DFT results

ordered In0.5Ga0.5P0.5Sb0.5 (space group P3m1), tin substitutional on indium, 11.1% Sn doping | r²SCAN+D3(BJ) | mean density of states in a window of roughly ±0.4 eV centred on EF: 0.170 states/eV per atom
ordered Mg0.25Cd0.25Zn0.5Te(11-20) surface (space group P3m1), film thickness 4.4 Å | DFT-LDA (remark: doubtful: it includes the strain energy of another functional's geometry) | surface energy: 0.37 J/m²
BaLa8Ir4 intermetallic (space group P-1), neutral iridium vacancy (site 1 of 2), 26-atom supercell | HISS | mean density of states in a window of roughly ±0.4 eV centred on EF: 0.832 states/eV per atom
TiNi4Al5 intermetallic (space group P4/mmm), cobalt substitutional on nickel (site 2 of 2), 1 out of 16 | HSE06 hybrid DFT (remark: doubtful: it includes the strain energy of another functional's geometry) | substitutional energy: 0.87 eV
ordered Ga2.5Al0.5NAs2 (space group P3m1), neutral arsenic vacancy (site 3 of 4), 48-atom supercell, elemental reference states | DFT-LDA (remark: doubtful: it includes the strain energy of another functional's geometry) | formation energy: 2.65 eV
CdSe (cadmium(II) selenide) (space group P4_2/mnm), (001) surface, film thickness 8.6 Å | r2SCAN meta-GGA | VBM depth below vacuum: 6.05 eV; vs expt.: CdSe (phase not stated): ionisation energy 6.62 eV (photothreshold)
Ra2ZrO4 (radium zirconium oxide) (space group I4/mmm) | GGA-PBEsol | single-crystal elastic constant C13: 64.84 GPa | single-crystal elastic constant C33: 175.1 GPa | single-crystal elastic constant C44: 35.02 GPa | ν (Hill average): 0.296 | polycrystalline longitudinal elastic wave velocity vl: 4.636 km s⁻¹ | vt (polycrystal): 2.493 km s⁻¹
HfNi2As2 (hafnium nickel arsenide) (space group P-3m1) | HSE06 hybrid DFT | mean density of states in a window of roughly ±0.2 eV centred on EF: 0.367 states/eV per atom
SnTe2 (tin ditelluride) (space group C2/m), bismuth substitutional on tellurium, 1 out of 16 | r²SCAN+rVV10 | mean density of states in a window of roughly ±0.4 eV centred on EF: 0.512 states/eV per atom
TaLaN2O (space group P2_1/m) | r2SCAN meta-GGA | reciprocal of the direction-averaged inverse hole effective mass: 1.030 m₀
RuFeP2 (ruthenium iron phosphide) (space group Pmc2_1) | r²SCAN+rVV10 | net magnetic moment μ: 0.02 μB/atom
ordered SnS1.5Se0.25Te0.25 (space group Cm), neutral sulfur vacancy (site 4 of 4), 24-atom supercell | HSE06 hybrid DFT | calculated maximum gap around the Fermi energy: 0.639 eV | calculated ε(lowest unoccupied) − ε(highest occupied): 0.639 eV